Simulation summary

## F6KNaZn2 (Fm-3m, cubic), external pressure of 12 GPa
PET-OMAD-S (machine-learned potential) results
lowest optical phonon frequency at Γ (imaginary shown as negative): -145.8 cm⁻¹

## FeMn2CSn (P4/mmm)
DFT-PBE results
electronic density of states near the Fermi level (within about 0.2 eV): 0.889 states/eV per atom
degree of spin polarisation around E_F: -12.18 %
maximum site-projected spin moment: 1.295 μ_B

## Cd2S3Sn2Te (Pmmm, orthorhombic), external pressure of 3 GPa
DFT-PBE results
a: 4.022 angstrom
lattice parameter b: 5.842 angstrom
unit-cell parameter c: 8.044 angstrom
D_calc: 6.026 g/cm3
nearest-neighbor distance averaged over all atoms: 2.808 angstrom
smallest first-neighbour distance of tellurium: 2.921 angstrom

## hexagonal-diamond Ge (P63/mmc), +1.5% biaxial strain in the (0001) plane
GFN1-xTB (tight binding) results
lowest optical phonon frequency at Γ (imaginary shown as negative): 50.40 cm⁻¹